{"compound": "hexagonal Fe3SSe2", "space_group": "P-6m2", "method": "WC", "total magnetic moment per atom [μB per atom]": 1.10}
{"compound": "trigonal TiCo2Al3", "space_group": "P-3m1", "method": "PBE", "V/N [Å³/atom]": 13.8}
{"compound": "orthorhombic WVO4", "space_group": "Cmmm", "system": "ε = +1% along [010], all other strain components zero", "method": "PBE", "mean nearest-neighbor separation [Å]": 1.976, "distance from oxygen to the closest atom in its first coordination shell [Å]": 1.942, "maximum first-shell bond length around oxygen [Å]": 2.030}
{"compound": "NbMo2S3Se3", "system": "sheet, under an in-plane biaxial strain of +2%", "method": "GFN1-xTB (tight binding)", "D(E) averaged from about 0.2 eV below to about 0.2 eV above EF [states/eV per atom]": 0.723, "E(ε) − E(0) [meV/atom]": 6.561, "mean normal membrane stress (tension positive) [N/m]": 1.652}
{"compound": "ZrSnS4", "system": "sheet, +1.6% in-plane uniaxial strain perpendicular to the shortest lattice vector", "method": "r2SCAN", "lowest zone-center optical phonon frequency (negative if imaginary) [cm-1]": 41.86}
{"compound": "monoclinic Zr2TiTaSi8", "space_group": "P2", "method": "PBEsol", "enthalpy of formation [eV per atom]": -0.63}
{"compound": "Ag4Cu3In3", "space_group": "Amm2", "system": "at 10 GPa", "method": "PET-OMat-S (machine-learned potential)", "V/N [Å³/atom]": 16.2}
{"compound": "monoclinic ordered GeS0.5Se0.25Te0.25", "space_group": "Cm", "method": "RPBE", "remark": "doubtful: it relaxed to a cell whose proportions differ from the given one's by over 8%", "directionally averaged hole effective mass (harmonic mean) [m_0]": 0.862}
{"compound": "orthorhombic Mg2PtO4", "space_group": "Imma", "system": "-2.25% uniaxial strain parallel to [001]", "method": "LDA", "V/N [Å³/atom]": 10.7}
{"compound": "CdI2-type hafnium diselenide", "system": "-0.8% uniaxial strain parallel to [11-20]", "method": "PBE+D3(BJ)", "⟨ε⊥⟩ [%]": 0.138}
{"compound": "Mg2ZnO3", "space_group": "Immm", "system": "+4.5% biaxial strain in the (001) plane, other dimensions held", "method": "PBE0@PBE", "calculated energy gap [eV]": 4.83}
{"compound": "Lu2AgTl", "space_group": "Fm-3m", "system": "at 6 GPa", "method": "PET-MAD-S 1.6 (machine-learned potential)", "remark": "without LO-TO splitting", "maximum zone-center phonon frequency (no LO-TO splitting) [cm-1]": 119}
{"compound": "scacchite (manganese(II) chloride)", "space_group": "R-3m", "method": "rev-vdW-DF2", "remark": "not the ground state", "V/N [Å³/atom]": 22.4}
{"compound": "CuAu-ordered GaInSb2", "space_group": "P-4m2", "system": "at 4 GPa", "method": "revPBE+D3(BJ)", "V/N [Å³/atom]": 29.3}
{"compound": "monoclinic NaLiVO2", "space_group": "Cm", "system": "-0.75% uniaxial strain parallel to [010]", "method": "PBE", "a-axis length [Å]": 5.182, "cell length b [Å]": 2.935, "c [Å]": 8.179, "ρ_calc [g/cm3]": 3.014, "mean nearest-neighbor separation [Å]": 2.072, "distance from lithium to the closest atom in its first coordination shell [Å]": 1.977}
{"compound": "tetragonal Sr2TiTaO6", "space_group": "P4/mmm", "system": "-0.75% isotropic strain within the (001) plane", "method": "PBEsol", "strain perpendicular to the (001) plane [%]": 0.405}